Computed values

* Al1 La1 Lu1 O6 Y1 (R3), 1 + 1 superlattice: SevenNet-0 (machine-learned potential) polycrystalline shear modulus in the Voigt-Reuss-Hill approximation 56.27 GPa, Young's modulus (Voigt–Reuss–Hill average) 149.5 GPa, elastic stiffness coefficient c$_{11}$ 243.6 GPa, elastic stiffness coefficient c$_{12}$ 128.3 GPa, elastic stiffness coefficient c$_{13}$ 94.08 GPa, elastic stiffness coefficient c$_{33}$ 200.6 GPa
* F1 N1 Sr1 Zn1 (P4/nmm): PET-MAD-S 1.6 (machine-learned potential) polycrystalline shear modulus in the Voigt-Reuss-Hill approximation 29.55 GPa, Young's modulus (Voigt–Reuss–Hill average) 79.48 GPa, elastic stiffness coefficient c$_{11}$ 139.9 GPa, elastic stiffness coefficient c$_{12}$ 53.99 GPa, elastic stiffness coefficient c$_{13}$ 56.62 GPa, elastic stiffness coefficient c$_{33}$ 155.7 GPa
* C1 Hf4 N3 (C2/m): PET-OMat-S (machine-learned potential) polycrystalline shear modulus in the Voigt-Reuss-Hill approximation 151.0 GPa, Young's modulus (Voigt–Reuss–Hill average) 377.0 GPa, max. Γ phonon freq. (computed cell) 616.4 cm^-1, Hill-averaged Poisson ratio 0.248, speed of sound (longitudinal, polycrystalline) 5.801 km/s, transverse elastic wave velocity in the polycrystal 3.357 km/s
* Al3 As2 Ga3 P2 Sb2 (Pc), 2 + 2 superlattice: PET-MAD-S 1.6 (machine-learned potential) polycrystalline shear modulus in the Voigt-Reuss-Hill approximation 37.76 GPa, Young's modulus (Voigt–Reuss–Hill average) 94.58 GPa
* Mg3 S2 Se4 Zn3 (P$\bar{4}$m2), 1 + 1 superlattice: PET-OMat-S (machine-learned potential) polycrystalline shear modulus in the Voigt-Reuss-Hill approximation 21.88 GPa, Young's modulus (Voigt–Reuss–Hill average) 57.75 GPa, Hill-averaged Poisson ratio 0.320, speed of sound (longitudinal, polycrystalline) 4.696 km/s, transverse elastic wave velocity in the polycrystal 2.419 km/s, Debye temperature derived from elastic moduli 279.5 K
* Ag1 Cl2 Na1 (P4/mmm), 1 + 1 superlattice: MACE-MPA-0 (machine-learned potential) polycrystalline shear modulus in the Voigt-Reuss-Hill approximation 10.45 GPa, Young's modulus (Voigt–Reuss–Hill average) 28.19 GPa, Hill-averaged Poisson ratio 0.349, speed of sound (longitudinal, polycrystalline) 3.490 km/s, transverse elastic wave velocity in the polycrystal 1.682 km/s, Debye temperature derived from elastic moduli 198.9 K
* Co1 Ge2 Ni1 Pd2 Si2 (Pm), 1 + 1 superlattice: MACE-MPA-0 (machine-learned potential) polycrystalline shear modulus in the Voigt-Reuss-Hill approximation 58.06 GPa, Young's modulus (Voigt–Reuss–Hill average) 153.8 GPa, max. Γ phonon freq. (computed cell) 350.5 cm^-1
* Au1 Li1 Mg2 (R$\bar{3}$m), 2 + 2 superlattice: SevenNet-l3i5 (machine-learned potential) polycrystalline shear modulus in the Voigt-Reuss-Hill approximation 10.75 GPa, Young's modulus (Voigt–Reuss–Hill average) 29.75 GPa, Hill-averaged Poisson ratio 0.384, speed of sound (longitudinal, polycrystalline) 3.188 km/s, transverse elastic wave velocity in the polycrystal 1.384 km/s, Debye temperature derived from elastic moduli 175.4 K